Simulation summary

Calculations on Tl2SnCd2Te4 (space group C2/m) with DFT-PBEsol yield an E_f of -0.3 eV per atom.

Calculations on GaBNAs (space group P-6m2) with rev-vdW-DF2 yield an E_f of 0.2 eV per atom.

Calculations on Mg4RhNi (space group P4/mmm) with DFT (r2SCAN) yield an E_f of -0.2 eV per atom.

Calculations on normal spinel Mg2SnO4 with PBEsol+D3(BJ) yield an E_f of -2.4 eV per atom.

With SCAN+rVV10, we obtain for InNbO4 (space group F-43m) an E_f of -2.3 eV per atom.

Calculations on ZrGaIn2 (space group I4/mmm) with DFT (LDA) yield an E_f of -0.4 eV per atom.

Calculations on LiBrF4 (space group I-4) with DFT (LDA) (remark: doubtful: it includes the strain energy of another functional's geometry) yield an E_f of -1.8 eV per atom.

With DFT (LDA), we obtain for Pt2CuZn (space group I4/mmm) (remark: doubtful: it includes the strain energy of another functional's geometry) an E_f of -0.4 eV per atom.

Calculations on GaAl2P2Sb (space group Imm2) with DFT (r2SCAN) yield an E_f of -0.5 eV per atom.

With r2SCAN-L, we obtain for Au2Al3 (space group P-3m1) an E_f of -0.3 eV per atom.

Calculations on Al4BP5 (space group I-4m2) with DFT (r2SCAN) yield an E_f of -0.5 eV per atom.

Calculations on GaB3As3Sb (space group P3m1) with hybrid DFT (HSE06) yield an E_f of 0.1 eV per atom.

Calculations on Na2AgF3 (space group Immm) with SevenNet-l3i5+D3(BJ) (machine-learned potential) yield an E_f of -2.2 eV per atom.

With SOGGA, we obtain for Hg5S2Se3 (space group Imm2) an E_f of -0.2 eV per atom.

With optB88-vdW, we obtain for Cu2OSe (space group I-42d) (remark: doubtful: it includes the strain energy of another functional's geometry) an E_f of -0.4 eV per atom.

Calculations on PdSb2 (space group Pnnm) with r2SCAN+rVV10 yield an E_f of -0.4 eV per atom.

Calculations on YCuSe2 (space group Pnma) with PET-OMat-S (machine-learned potential) yield an E_f of -1.2 eV per atom.

Calculations on Sn2TaSb3O12 (space group P1) with vdW-DF-cx (remark: doubtful: it includes the strain energy of another functional's geometry) yield an E_f of -1.7 eV per atom.

With DFT-PBEsol, we obtain for MgYAu2Ga2 (space group P-3m1) an E_f of -0.7 eV per atom.

With DFT (r2SCAN), we obtain for Rb2CaMgAs2 (space group P-4m2) an E_f of -0.9 eV per atom.

Calculations on PtGeSi (space group P-62m) with PET-OMat-S (machine-learned potential) yield an E_f of -0.2 eV per atom.

Calculations on RbNaCdTe2 (space group I-4m2) with r2SCAN+D4 yield an E_f of -1.0 eV per atom.

With DFT (LDA), we obtain for Mg2BeHgTe4 (space group P-42m) (remark: doubtful: it includes the strain energy of another functional's geometry) an E_f of -0.5 eV per atom.

With DFT (r2SCAN), we obtain for CuAg2Ni3O6 (space group C2/m) (remark: doubtful) an E_f of -0.7 eV per atom.